First-principles data

crystal & symmetry & case & functional & remark & result \\
\hline
Pd2Te3 & P63/mmc & without spin polarization & r2SCAN+rVV10 & - & E_form -0.34 eV atom⁻¹ \\
NbV2O6 & P1 & - & r2SCAN+U & - & volume 11.4 A^3/atom \\
Na2CuCoSe2 & Pmma & - & r²SCAN & - & magnetization M 0.00 Bohr magnetons per atom \\
Be2Sc3O2N3 & Cmc21 & - & HSE & - & computed energy band gap 1.47 eV \\
AgCu2Se2 & Pmma & - & r2SCAN+rVV10 & - & ρ 7.00 g/cm³; cohesive energy Ec 3.49 eV atom⁻¹; total DOS at the Fermi energy 0.448 per eV per atom \\
MgCd2Ge3P6 & I-42d & - & HSE & - & magnetization M 0.00 Bohr magnetons per atom \\
BeWN2 & Pnnm & - & HSE & - & computed energy band gap 1.88 eV \\
Al2RuO5 & P-1 & - & r²SCAN & the magnetic order is undecided & magnetization M 0.25 Bohr magnetons per atom \\
BiMg2Se3F & Pc & - & r2SCAN+rVV10 & - & ρ 5.52 g/cm³; energy relative to competing phases 61 meV/atom; cohesive energy Ec 3.72 eV atom⁻¹ \\
Co2MnO5(OH) & Cm & - & r²SCAN & - & E_form -1.43 eV atom⁻¹ \\
ScGa5As & Pc & - & r²SCAN & - & E_form -0.39 eV atom⁻¹ \\
Ti2GeO5 & Imma & - & r2SCAN+U & - & E_form -2.80 eV atom⁻¹ \\